r2SCAN+D4 gives AlB2-type TiB2 (P6/mmm) a lattice parameter a of 3.017 Å and a unit cell dimension c of 3.203 Å. In experiments on it, a = 3.032, c = 3.222 Å (hexagonal).